DFT results

According to harmonic transition-state theory on rev-vdW-DF2, the reaction Ir(EtCp)(chd)* → Ir(chd)* + (EtCp)* on Ir(111) precovered with 7.4 O per nm² (1.61 nm² cell, chd: 1,3-cyclohexadiene) (remark: this method missed its lab check on clean surfaces' barriers; any barrier to entering the layer is left out; only an estimate, as no saddle converged; may be too fast, as any rise to the separated fragments isn't counted) has a log10 of the reactive sticking coefficient at 300 °C, neglecting site blocking by the layer of -2.3.